Simulation summary

Calculations on Fe1 H2 Mn1 O4 in #26 (-0.5% uniaxial strain along [010]) with PBEsol yield a density of states within about 0.4 eV of the Fermi level of 0.401 states/eV per atom, a spin polarisation near the Fermi level of -52.00 %, a largest spin moment on one atom of 3.478 μB, an energy relative to the unstrained cell of 0.158 meV/atom and a uniaxial stress, positive in tension of -0.762 GPa.
Calculations on Ba1 Hf2 O6 Pb1 in #123 (-0.8% biaxial strain in the (001) plane) with r2SCAN+SOC yield a mean electron mass of 0.98 electron masses.
With LDA, we obtain for 1T-HfSe2 in P-3m1 (+1.6% uniaxial strain along [11-20]) an energy relative to the unstrained cell of 2.033 meV/atom and a uniaxial stress, positive in tension of 1.829 GPa.
Calculations on As1 Be1 K4 P1 in #160 with GLLB-SC (remark: doubtful) yield a hole mass (harmonic mean over directions) of 3.616 m_e.